First-principles data

compound  space group  functional  remark  theoretical E_gap [eV]
Sr2Bi2O2Se3  C2/m  DFT-r2SCAN  -  1.48
Hg3Se2S  Cc  r2SCAN+rVV10  -  0.00
AgBiCu2F8  I422  DFT-r2SCAN  -  1.52
Cu2CdSnTe3S  Cm  r2SCAN+rVV10  -  0.18
SmVO4  I41/amd  DFT-r2SCAN  4f levels left out  3.36
cubic CsSrCl3  Pm-3m  r2SCAN+rVV10  -  5.71
Rb4Zn3F10  I4/mmm  DFT-r2SCAN  -  4.84
Cu3TaTe3Se  R3m  r2SCAN+rVV10  -  1.22
La3TiO6  Cmc2_1  r2SCAN+U  -  0.96
FeBr3  R-3  r2SCAN+U+rVV10  -  1.72
BaGd2PtO5  P4/mbm  DFT-r2SCAN  -  2.93
UCuAs2  P4/nmm  DFT-r2SCAN  -  0.00